- Ag2 O3 (space group Fdd2): HSE06 + spin-orbit coupling Seebeck coefficient at zero doping and 900 K with 1/τ(E) ∝ DOS(E) -884 μV/K
- Ca1 I6 Mn2 (space group P-31m): r2SCAN + spin-orbit coupling local orbital moment on Mn for spin quantisation along the c axis 0.026 μ_B, local orbital moment on I for spin quantisation along the c axis 0.003 μ_B, Mn orbital magnetic moment (spin quantization axis along [1 −1 0]) 0.026 μ_B, I orbital magnetic moment (spin quantization axis along [1 −1 0]) 0.004 μ_B
- Mg5IrAu (space group P4/mmm), 197Au Mössbauer spectrum: r2SCAN electric quadrupole splitting at the gold nucleus 2.15 mm/s, main component V_zz of the EFG tensor at Au 20.3 ×10²¹ V/m², EFG asymmetry (Au) 0.00
- Au1 Rb3 Si4 (space group Pmmn): r2SCAN main component V_zz of the EFG tensor at Au -49.7 ×10²¹ V/m², EFG asymmetry (Au) 0.11, Au quadrupolar coupling magnitude 658 MHz, position of the highest-frequency peak in the gold NQR spectrum 329 MHz
- Au1 Co1 Pd6 (space group P4/mmm): r2SCAN mean Bader charge on cobalt atoms 0.62 e, mean Bader charge on palladium atoms -0.07 e, mean Bader charge on gold atoms -0.18 e
- Hf3 Ir2 Sn3 (space group P-62m), 193Ir Mössbauer spectrum: r2SCAN electric quadrupole splitting at the iridium nucleus 1.90 mm/s, main component V_zz of the EFG tensor at Ir 12.3 ×10²¹ V/m², EFG asymmetry (Ir) 0.00
- La2MgPt2 (space group P4/mbm): r2SCAN main component V_zz of the EFG tensor at Pt 18.3 ×10²¹ V/m², EFG asymmetry (Pt) 0.93
- monolayer GaTe on Bi(01-12): r2SCAN+rVV10 interfacial separation d_int 3.569 Å
- VCr4Ga (space group C2/m): r2SCAN + spin-orbit coupling V orbital moment for magnetization along [−0.01 0 1] -0.018 μ_B
- Na4 O4 Pt1 (space group C2/m): HSE06 calculated band-gap energy 1.43 eV
- CaY2Te4 (space group P2/m): r2SCAN + spin-orbit coupling (remark: The undoped crystal's own electrons and holes change the coefficient by 10 μV/K or more up to 10¹⁹ per cm³ at 900 K, and the second set's often at heavier doping and lower temperature too. Those values hang on the gap, and on giving electrons and holes the same relaxation time. r2SCAN usually makes a gap too narrow. HSE06 gives these bands a gap of 0.90 eV) intrinsic thermopower at 300 K -75 μV/K
- Co1 O12 Rb2 Te3 (space group R-3m): r2SCAN magnetic moment per atom 0.00 μB per atom
- α-Si3N4, Re replacing Si, on the 6c site with fractional coordinates (0.08, 0.51, 0): r2SCAN with HSE06 band edges ZPL position for electron capture by a center of charge +1 3.48 eV, Franck–Condon relaxation energy on electron trapping by the +1 charge state 0.59 eV, mean phonon energy E_ph for capture of an electron by the +1 charge state 98 meV, Huang–Rhys factor (lower bound) for electron capture in the +1 charge state 6.1, classical CC-diagram barrier to nonradiative electron trapping by a defect of charge +1 3.52 eV, luminescence band maximum for radiative capture of an electron by the defect with charge +1 2.89 eV
- Cu3 Fe2 Pt2 (space group C2/m): r2SCAN + spin-orbit coupling μ_orb of Fe (spins ∥ b) 0.053 μ_B, Fe orbital moment for magnetization along [−0.60 0 1] 0.043 μ_B, Pt orbital moment for magnetization along [−0.60 0 1] 0.083 μ_B
- Mn3O4 (space group Pbcm): r2SCAN Weiss constant θ -154 K [experiment: Mn3O4 (tetragonal spinel, I41/amd): Curie-Weiss temperature -230 K (from susceptibility at 80-340 K, magnetic susceptibility)]
- Tl2OsCl6 (space group I4/mmm): r2SCAN+rVV10 main component V_zz of the EFG tensor at Os 33.1 ×10²¹ V/m², EFG asymmetry (Os) 0.00, Os quadrupolar coupling magnitude 687 MHz, position of the highest-frequency peak in the osmium NQR spectrum 344 MHz
- Rb (space group Im-3m): vdW-DF2 (remark: from a calculation that gave no moduli) elastic constant C11 3.3 GPa, elastic constant C12 3.1 GPa, elastic constant C13 3.1 GPa, elastic constant C33 3.3 GPa, elastic constant C44 1.9 GPa, elastic constant C66 1.9 GPa [experiment: C11 3 GPa (bcc, 298 K), C12 2.5 GPa (bcc, 298 K), C44 1.71 GPa (cubic, single crystal, 170 K)]
- Na2CrIr2S6 (space group C2/m): r2SCAN main component V_zz of the EFG tensor at Ir 8.88 ×10²¹ V/m², EFG asymmetry (Ir) 0.74, Ir quadrupolar coupling magnitude 175 MHz, position of the highest-frequency peak in the iridium NQR spectrum 95.2 MHz
- Co1 Ni1 Pt1 Ti1 (space group Pmmm): r2SCAN + spin-orbit coupling local orbital moment on Ti for spin quantisation along the c axis -0.013 μ_B, local orbital moment on Ni for spin quantisation along the c axis -0.004 μ_B, μ_orb of Co (spins ∥ b) 0.025 μ_B
- As1 Se3 Te1 (space group P21/m): HSE06 + spin-orbit coupling intrinsic thermopower at 300 K 3 μV/K, intrinsic thermopower at 600 K 5 μV/K, intrinsic thermopower at 900 K 6 μV/K
- Ir1 Mo1 P1 (space group Pnma), 193Ir Mössbauer spectrum: r2SCAN electric quadrupole splitting at the iridium nucleus 1.23 mm/s, main component V_zz of the EFG tensor at Ir 7.40 ×10²¹ V/m², EFG asymmetry (Ir) 0.70
- rutile SnO2, Ni replacing Sn: r2SCAN with HSE06 band edges charge-state transition level (2+/0) referenced to the VBM 0.27 eV
- Cs6AlS4 (space group P63mc): r2SCAN+rVV10 magnetic moment per atom 0.00 μB per atom
- As1 Ir1 K1 O6 (space group P312), 193Ir Mössbauer spectrum: r2SCAN electric quadrupole splitting at the iridium nucleus 1.05 mm/s, main component V_zz of the EFG tensor at Ir 6.81 ×10²¹ V/m², EFG asymmetry (Ir) 0.12
- Au1 Pt1 Zr4 (space group P4/mcc): r2SCAN G 21.4 GPa, Young's modulus 60.8 GPa, universal elastic anisotropy index 7.9
- IrBi4 (space group I41/a), 193Ir Mössbauer spectrum: r2SCAN+rVV10 electric quadrupole splitting at the iridium nucleus 0.08 mm/s, main component V_zz of the EFG tensor at Ir 0.49 ×10²¹ V/m², EFG asymmetry (Ir) 0.00
- rhombohedral AlF3(01-12) with a cubic PbSe(100) overlayer: r2SCAN+rVV10 with HSE06 band edges (remark: this method missed its lab check) conduction-band offset (film minus the substrate) -1.59 eV
- Al1 Ge1 Mn6 (space group P4/mmm): r2SCAN μ_0M_s 0.35 T, electron spin polarisation at ε_F -72 %
- Td-WTe2: r2SCAN + spin-orbit coupling (remark: The undoped crystal's own electrons and holes change the coefficient by 10 μV/K or more up to 10²⁰ per cm³ at 300 K, up to 10²¹ at 600 K and up to 10²¹ at 900 K, and the second set's often at heavier doping and lower temperature too. Those values, of which some even have their sign reversed, hang on the overlap, and on giving electrons and holes the same relaxation time. r2SCAN can close a real gap) intrinsic Seebeck coefficient along the c axis at 600 K -7 μV/K, intrinsic Seebeck coefficient along the c axis at 900 K 0 μV/K
- Ag5 Bi1 Te4 (space group Pmmn): r2SCAN+rVV10 main component V_zz of the EFG tensor at Bi 10.7 ×10²¹ V/m², EFG asymmetry (Bi) 0.98, Bi quadrupolar coupling magnitude 109 MHz, position of the highest-frequency peak in the bismuth NQR spectrum 16.7 MHz
- ABW-type RbAlSiO4, 300 K: r2SCAN 4ph percentage of the scattering rate of heat-carrying modes 13, 100 × κ_C/(κ_P + κ_C) 24
- CuInS2 (space group R3m): HSE06 + spin-orbit coupling Seebeck coefficient S_a of the undoped material at 300 K -24 μV/K, Seebeck coefficient S_a of the undoped material at 600 K -3 μV/K, Seebeck coefficient S_a of the undoped material at 900 K 8 μV/K, intrinsic Seebeck coefficient along the c axis at 300 K -136 μV/K, intrinsic Seebeck coefficient along the c axis at 600 K -147 μV/K, intrinsic Seebeck coefficient along the c axis at 900 K -148 μV/K